Calculated properties

Formula, Space group, System, Theory, Remark, Result
fluorinated (1̄11)-oriented surface of monoclinic-phase HfO₂ with fluorine at 18.3 atoms per square nanometre, -, "one impact of a neutral 50 eV Ar atom, incident along the normal, aimed at a point 0.1 Å from the highest atom, which is F, on a line that passes 0.08 Å from F 1.8 Å above the top and 0.69 Å from Hf at the top, slab at 0 K, depths below the host's highest atom, negative above it", r2SCAN molecular dynamics, "one trajectory, not a mean", projectile–nearest-atom separation at 63.2 fs 2.72 Å; projectile–nearest-atom separation at 104.9 fs 2.93 Å; projectile–nearest-atom separation at 145.1 fs 3.23 Å; projectile–nearest-atom separation at 187.1 fs 3.54 Å
HCl adsorbate on the RhAl(110) slab with mixed Al–Rh termination and a pre-existing P adlayer of 7.9 atoms/nm², -, 1.01 nm² cell, rev-vdW-DF2, the layer has a lower arrangement that the search missed; the search may have missed a lower arrangement of the layer, d(Cl–H) in the adsorbate 1.34 Å
Sn at the Σ3 (111)[1-10] symmetric tilt grain boundary (coherent twin) in fcc Ir, -, "substituting for Ir, 1.3 solute atoms per nm²", PBEsol+SOC + Landauer transport, the same calculation in r2SCAN missed its lab check on pure metals' clean boundaries; may not be converged, "ΔγGB (specific resistance change from the clean GB) 0.097 fΩ m²; resistance–area product (RA) 0.235 fΩ m²; average probability of electron reflection 29.9 %; area-normalised Landauer conductance, G/A 1.272 ×10¹⁵ S/m²"
monoclinic zirconium(IV) oxide, -, "hafnium-gallium pair (Hf_Zr–Ga_Zr), charge -1, atom: Hf with 7 O at 2.04 to 2.25 Å, part of the defect", r2SCAN ΔSCF, "such values missed their lab check, which had only other elements; the frozen core may make Hf's shifts 10 to 20% too large", Hf 4f core-level shift with respect to Hf_Zr in the 0 charge state -0.26 eV; initial-state contribution to the Hf 4f core-level shift relative to substitutional Hf on the Zr site in charge state 0 -0.26 eV; final-state relaxation contribution to the Hf 4f BE shift (reference: Hf on the Zr sublattice at charge 0) 0.00 eV
TiN(100) (clean surface), -, "N atom (bonded to 2 C and Hf, and to Ti of the surface; one of 3 alike) of intact adsorbed Hf(NEtMe)4, coverage 0.56 per nm²", r2SCAN on r2SCAN+rVV10 geometries, the hole is probably overscreened in this small cell, "Bader charge of N with the core hole (hole charge included) -1.20 e; ΔN_Bader of the adsorbate (core-hole state minus ground state, overestimates charge transfer) 0.54"
NH₂ on Ti₅Si₃(0001) with mixed Si/Ti termination, -, 1.44 nm² cell, r2SCAN+rVV10//rev-vdW-DF2, "not checked against measurements; the surface itself rearranges; run without spin, with rev-vdW-DF2's change with spin added; the program warned about an electronic state", "E_form per adsorbate (mean, 12.5 nm⁻², reference states NH₃(g), H₂(g)) -0.42 eV"
diamond cubic Si, Fd-3m, "Al on Si's site next to S on Si's site, in its lowest form at each charge", DFT (r2SCAN), -, "V_rel (q = +1, EF = VBM) 3.8 Å³; charge-state +1 relaxation volume, Fermi level pinned to the conduction band edge 1.0 Å³; rate of change of the formation energy with equibiaxial tensile strain in (001), charge +1, Fermi level at the top of the valence band -29 meV/%; strain derivative of the defect formation energy for uniaxial stress along [110] (tensile strain positive), charge state +1, EF at the VBM, minimum over defect orientations -17 meV/%; max ∂E_form/∂ε for [110] uniaxial stress, tension positive, maximum taken over orientations, charge state q = +1, εF = VBM -10 meV/%"
a-HfO₂-coated a-InGa₃Zn₂O₈, -, In atom (bonded to 6 O at 2.05 to 2.35 Å; 3.6 Å from the defect's centre; 2.4 Å into the amorphous InGa3Zn2O8 from the interface) at an O vacancy with added 2 H (charge +4; 1.0 Å into the amorphous HfO2 from the interface) in a stack, PBEsol ΔSCF on HSE06 geometries, atoms' shifts narrowly missed their lab check; one small model of the interface; includes a wider rearrangement of the stack; the passivant doesn't stay bonded at the defect, "In 3d binding energy shift relative to the average inside the defect-free amorphous InGa₃Zn₂O₈ 0.47 eV; initial-state component of the In 3d binding-energy shift, referenced to the average peak position inside the pristine a-InGa₃Zn₂O₈ 0.51 eV; final-state contribution to the In 3d core-level shift relative to the mean line inside defect-free amorphous InGa₃Zn₂O₈ -0.04 eV"
amorphous In-Zn-O with In:Zn = 1:5, -, "O atom (bonded to 2 In and 2 Zn; 3.40 Å from the defect) at an O vacancy with one H 3.5 Å away (charge -1; as H on metal; the missing O was bonded to 1 In and 3 Zn; the metals nearest to the vacant site are In at 1.6 Å, Zn at 1.9 Å, Zn at 2.6 Å, Zn at 2.6 Å and Zn at 3.0 Å)", LAK on r2SCAN geometries, "such values missed their lab check; a learned potential made the glass; metals trap two of the electrons, and in HSE06 such forms are almost never as stable as charge +1; includes a lasting rearrangement of the glass", nuclear quadrupole coupling constant C_Q of ¹⁷O 1.31 MHz
β-Si₃N₄(0001) slab capped with 6.0 NH₂/nm² and 6.0 NH/nm², -, "etch step (*N)2(*NH)Si(CF3) + HF(g) → (*N)2(*NH)SiF + CHF3(g) (HF replacing CF3), 1.50 nm² cell", HSE06-D3(BJ)//r2SCAN+rVV10, -, "calculated HOMO–LUMO gap of the thin slab before the step, including surface states 4.50 eV; E_HOMO − E_vac of the slab before reaction -5.23 eV; vacuum-referenced lowest unoccupied eigenvalue of the slab prior to the step -0.74 eV; calculated gap between the highest occupied and lowest unoccupied levels of the thin slab at the TS, including surface states 3.54 eV; calculated Eg (thin slab with surface states, after the step, any gaseous product desorbed) 4.30 eV; slab HOMO energy vs. vacuum after reaction, with any gas-phase product removed -5.05 eV"
Al(C₂H₅)₃ adsorbed on Al-terminated RuAl(100) with 3.1 Cp groups per nm² adsorbed beforehand, -, 1.61 nm² cell, r2SCAN+rVV10//rev-vdW-DF2, the same calculation in rev-vdW-DF2 missed its lab check on clean surfaces, adsorption energy E_ads (negative = bound) -0.96 eV
IGZO (ZnInGaO₄), No. 160, potassium substituting for indium (K_In), DD-RSH-CAM, the host's gap may be too wide, (0/1-) level relative to the valence band maximum 2.15 eV; (0/1-) level's depth below the conduction band minimum 2.34 eV
five-coordinate site of α-AlF₃(011̄2), -, "ligand transfer F* + BCl3 → Cl* + BFCl2, which hands Cl to a top Al atom (originally bonded to 5 F; already with 1 Cl in place of as many F), 1.92 nm² cell", r2SCAN+rVV10, other bonds change too, ZPE correction to the adsorption energy before reaction 0.02 eV
interstitial H near the Si(001)/HfO₂ interface, -, "0.8 Å into the amorphous HfO2 from interface 2, the lower (001) face of Si against HfO2, bonded to 1 O at charge +1, bonded to 2 Hf at charge -1, Fermi level at the VBM of Si, against H2 molecules", HISS, one site in one model; its rebonding leaves an atom further out short of a bond; not checked against measurements, E_f (q = 0) 1.40 eV
"SiH2(NEt2)2 adsorbed on hydroxylated β-Ga2O3(010), with 5.8 terminal OH and 5.8 bridging OH per nm²", -, "coverage 0.49 per nm², intact", r2SCAN+rVV10, "at best metastable, as a reacted form is lower in r2SCAN+rVV10", net charge of the adsorbed species by Bader partitioning 0.08 e; vacuum level shift ΔE_vac due to adsorption -0.34 eV
Si dangling bond (backed by three C) with added SH near the interface of SiO2 on the polar faces of 4H-SiC (model 3), -, "0.7 Å into the 4H-SiC from interface 1, the Si face, (0001), of 4H-SiC against SiO2", HISS, one site in one model; one charge is only metastable; a lower structure may be missing; the passivant also bonds to other atoms; its rebonding leaves an atom further out short of a bond; its depth differs with its charge; the same calculation in HSE06 missed its lab check, thermodynamic transition level ε(+2/0) relative to the 4H-SiC valence band maximum -0.03 eV
CH₂CCHCHCHCHCC adsorbate on Al/Cu-terminated θ-phase CuAl₂(101), -, -, optB88-vdW//rev-vdW-DF2, the same calculation in rev-vdW-DF2 missed its lab check, formation energy relative to CH₄(g) and H₂(g) 10.25 eV
MgZnSe2, P-4m2, "Ni on Zn's site, an ordered alloy", hybrid DFT (HSE06), this method missed its lab check on levels, "ZPL position for hole capture by a center of charge -1 2.24 eV; structural relaxation energy after a defect of charge -1 captures a hole 0.25 eV; average phonon energy ⟨ħω⟩ for hole trapping at a defect of charge -1 33 meV; lower bound on the electron–phonon coupling strength (Huang–Rhys S) for hole capture at defect charge -1 7.6; ΔEb (classical, nonradiative hole capture, q = -1) 4.01 eV; vertical emission energy for radiative hole capture by the -1 state 1.99 eV"
amorphous In-Zn-O with In:Zn = 2:1, -, hydroxyl's O at interstitial H (charge +1), r2SCAN with half a core hole, such values missed their lab check; a learned potential made the glass; some sites aren't minima in HSE06; some sites include a lasting rearrangement of the glass, "site-to-site scatter of the normalized first moment of the O K-edge absorption spectrum (1σ, 32 sites) 0.21 eV; mean O K-edge centroid energy for O bonded to 2 In (5 sites, 528–548 eV window, 1 eV broadening, calibrated against the experimental ZnO peak) 539.92 eV; E_centroid (O K-edge XAS, 528–548 eV, 1 eV broadening, calibrated to expt. ZnO peak, avg. of the 10 sites bonded to 2 In + 1 Zn) 539.95 eV; mean O K-edge centroid energy for O bonded to 3 In (10 sites, 528–548 eV window, 1 eV broadening, calibrated against the experimental ZnO peak) 539.84 eV; E_centroid (O K-edge XAS, 528–548 eV, 1 eV broadening, calibrated to expt. ZnO peak, avg. of the 3 sites bonded to 1 In + 1 Zn) 539.75 eV; E_centroid (O K-edge XAS, 528–548 eV, 1 eV broadening, calibrated to expt. ZnO peak, avg. of the 4 sites bonded to 1 In + 2 Zn) 539.83 eV"
the second transition state in the aqueous cleavage of the Zr-N bond of Zr(OH)3-NHZr(OH)3 (a cluster model of the oxidised surface of a nitride of Zr) by HF with H3O⁺, -, "3 further explicit waters, etchant at 1 mol/L, its parts already together, a path on which the metal first binds the new group; at this point: Zr-N breaks and 2 H transfers", ωB97M-V/SMD//B3LYP-D4, -, Wiberg bond index of the Zr–N bond to the leaving group 0.12; intrinsic atomic orbital (IAO) charge on the Zr center 1.77 e; IAO partial charge of the leaving nitrogen atom -0.98 e
clean nickel (111) surface, -, "ordered monolayer of the carboxylic acid C12H25NO2 (R-COOH → RCOO* + ½ H2, R = 11-aminoundecyl), 4.81 molecules per nm², 1 per cell", optB88-vdW on rev-vdW-DF2 geometries, not checked against measurements; uncertain by about 0.2 μB, change in slab spin moment due to the molecular overlayer (ferromagnetic state) 0.2 μB per molecule
molybdenum hemicarbide (Mo₂C), No. 60, "tin substituting for carbon (Sn_C), rich limits set by the pure elements or spontaneous vacancies, ignoring other compounds", DFT (r2SCAN), not checked against measurements, heat of solution of bulk tin at the Mo-rich limit 6.87 eV; heat of solution of bulk tin at the C-rich limit 7.38 eV
SiH2I adsorbed on Ni/Si-terminated NiSi(111) precovered with 1.7 CH2CHCH2 per nm², -, 1.16 nm² cell, RPBE//rev-vdW-DF2, the same calculation in rev-vdW-DF2 missed its lab check on clean surfaces, "energy of formation from SiH₄(g), HI(g) and H₂(g) -1.10 eV; ΔE_ads relative to the clean surface (positive = weaker adsorption) 0.06 eV"
an As vacancy with added H near the interface of Al2O3 on As-terminated In0.5Ga0.5As(001), -, "1.1 Å into the In0.5Ga0.5As from interface 1, the upper As-terminated (001) face of In0.5Ga0.5As against Al2O3", hybrid DFT (HSE06), one site in one model; shallow levels aren't counted, defect charge q stable over the whole In₀.₅Ga₀.₅As bandgap 2 e
reaction Ru(EtCp)2* → Ru(cyclo[C(CHCH3)CHCHCHCH])(EtCp)* + H* on Ru(0001) precovered with 7.5 CO per nm², -, 1.59 nm² cell, RPBE//rev-vdW-DF2, -, "change in transition-state energy from the clean surface, with both energies relative to the gas 1.17 eV"
amorphous In-Zn-O with In:Zn = 5:1, -, "In atom (bonded to 5 O; 2.47 Å from the defect) at interstitial H (charge -1; as H on metal; nearest metals In at 1.7 Å, In at 2.5 Å, In at 3.1 Å, In at 3.3 Å and In at 3.4 Å)", HSE06 on r2SCAN geometries, "such values missed their lab check, which had only other elements; a learned potential made the glass; usually not the lowest form at this charge; includes a lasting rearrangement of the glass", ¹¹⁵In nuclear quadrupole coupling constant (C_Q) -208 MHz
alpha-aluminum(III) oxide, -, "gallium-chlorine pair (Ga_Al–Cl_O), charge 0, spin 1/2, about C1 symmetry, nucleus: O with 3 Al at 1.81 to 1.90 Å and 1 Ga at 2.03 Å, 2.03 Å from the atom with the most spin", hybrid DFT (HSE06), this charge is never the stable one, ¹⁷O A-tensor eigenvalue of smallest magnitude -133 MHz; oxygen-17 hyperfine interaction tensor eigenvalue with the middle absolute value -134 MHz; principal component of A(¹⁷O) with the largest absolute value -188 MHz; core-polarisation term of the isotropic ¹⁷O HFCC 12.8 MHz
aluminum monophosphide (AlP), No. 216, "in shear on (111) along [-1-12], other stresses relaxed", RPBE, past the first instability in r2SCAN, shear stress (true) at 28% applied shear strain 12.6 GPa; shear stress (true) at 31.5% applied shear strain 13.1 GPa; shear stress (true) at 33.2% applied shear strain 13.0 GPa; shear stress (true) at 35% applied shear strain 12.5 GPa
"hydroxylated α-cristobalite SiO₂(101) (single silanols, 4.9 OH/nm²)", -, "reaction Sn-O-H* + SiMe3(NMe2) → Sn-O-SiMe3* + HNMe2 (next cycle's ligand exchange; following O-H* + SnCl4 → O-SnCl3* + HCl and then O-SnCl3* + H2O → O-SnCl2(OH)* + HCl and then O-SnCl2(OH)* + H2O → O-SnCl(OH)2* + HCl and then O-SnCl(OH)2* + H2O → O-Sn(OH)3* + HCl; the grafted Sn is bonded to one O and one OH of the surface), 1.63 nm² cell", rev-vdW-DF2//r2SCAN+rVV10, r2SCAN+rVV10 missed its lab check on barriers; a barrierless path may exist; a higher saddle may lie on the way; the reference surface relaxed to a lower form; the saddle covers only a later part of the step; the saddle covers only part of the step; the starting fragment isn't quite the equation's, reverse barrier height measured from the adsorbed product state 0.69 eV
bare Ge(100) in the p(2×2) buckled-dimer reconstruction, -, "O atom (in CH3O; bonded to C, and to Ge of the surface) of the adsorbed product of the step MeOH → OMe* + H* (MeOH dissociates at a bond to H), coverage 0.78 per nm²", r2SCAN ΔSCF on r2SCAN+rVV10 geometries, not checked against measurements; the product may have lower forms, O 1s core-level shift relative to O bonded to H and C in gas-phase methanol -3.31 eV; initial-state part of the O 1s shift (relative to O bonded to H and C in gaseous MeOH) 0.23 eV; final-state (screening) part of the O 1s shift (relative to O bonded to H and C in gaseous MeOH) -3.54 eV
zinc-blende ZnS, F-43m, "Cl migration by the interstitial mechanism, path: the lowest for long-range travel, charge +1", hybrid DFT (HSE06), not checked against measurements, migration barrier 0.74 eV
a single Bi adatom on Mo(100), -, -, DFT (PBEsol), the same calculation in r2SCAN+rVV10 missed its lab check on metal adatoms, ΔE_ads from the free atom (negative = exothermic) -5.126 eV